Computed values

gaseous SiMe3(hfac)⁻ (doublet, anion of: (hexafluoroacetylacetonato)trimethylsilane) was studied in ωB97X-D3(BJ), where its charge on the Si atom from Hirshfeld population analysis (HPA) equals 0.45 e, its least positive Hirshfeld charge on one methyl ligand equals -0.15 e, its maximum Hirshfeld charge on a single methyl ligand equals -0.11 e, its hfac ligand Hirshfeld charge equals -1.05 e, its Hirshfeld spin on Si equals 0.01 and its minimum Hirshfeld spin population on a single methyl ligand equals 0.00.